First-principles data

5-layer stack of H-MoTe2 in AbA CaC AbA BcB CaC stacking, stacking written from the bottom layer up, anion sites capitalized by rev-vdW-DF2 (remark: not checked against measurements; sensitive to the choice of valence shells) => interlayer binding energy (per interface) 22.83 meV/Å²
bilayer of HfSSe (S-Hf-Se from the bottom) sliding from AbC AcB to AbC BaC stacking, stacking written from the bottom layer up, anion sites capitalized by optB86b-vdW (remark: not checked against measurements; sensitive to the choice of valence shells) => interlayer binding energy (in AbC BaC stacking) 20.95 meV/Å², sliding barrier (out of AbC BaC stacking) 14.18 meV per unit cell, sliding barrier per area (out of AbC BaC stacking) 1.216 meV/Å², sliding barrier (out of AbC AcB stacking) 10.24 meV per unit cell, peak interlayer shear stress (out of AbC BaC stacking) 271 MPa